| crystal | symmetry | case | theory | remark | result |
|---|---|---|---|---|---|
| HgCdS2 | Pna21 | carriers: electrons | HSE06 | - | least vertical distance from the electrons' band to the next, near its edge, in HSE06, up to 5 eV 1.56 eV |
| Fm-3m Au(110) on Pnma LaRhO3(001) | - | - | r2SCAN+rVV10 | this method failed a lab check: work of separation | work of separation 1.50 J/m² |